Calculated properties

formula; space group; system; functional; remark; result
germanium; Cmcm, #63; (001) surface plane, 13.2-Å-thick slab passivated with hydrogen; DFT (PBEsol); doubtful: the k-points may have missed a band edge, or a crossing of bands; electron affinity 3.88 eV
In2GaP3; P3m1, #156; neutral phosphorus interstitial, supercell of 24 atoms; DFT (PBEsol); -; largest shift of a host atom 1.150 Å
SnSi3; R3m, #160; (11-20) surface plane, 4.0-Å-thick slab passivated with hydrogen; DFT (PBE); -; ionization energy 5.05 eV
WMo2; Fmmm, #69; -; PET-OMAD-S (machine-learned potential); -; formation energy 0.00 eV per atom